DFT results

formula	space group	theory	remark	ΔHf [eV per atom]
NbW5	C2/m	vdW-DF3-opt2	doubtful: it includes the strain energy of another functional's geometry	-0.05